* the gas-phase ion-pair formation e⁻ + HfCpCl2 → HfCl2⁺ + Cp⁻ + e⁻: r2SCAN-D4//ωB97X-D3(BJ) (remark: not checked against measurements) 0 K thermochemical threshold energy 10.35 eV
* gas-phase ion-pair formation e⁻ + MoCp2H2 → MoCpH2⁺ (rearranged) + Cp⁻ + e⁻: r2SCAN-D4//ωB97X-D3(BJ) (remark: not checked against measurements) 0 K thermochemical threshold energy 9.82 eV